Calculated properties

crystal, symmetry, case, functional, theoretical minimum vertical band gap [eV]
YGaAl3N5, Imm2, +1.5% biaxial strain in the (100) plane, PBE0, 3.905
TiZrS3Se, "Cm, #8", -, B3PW91, 1.362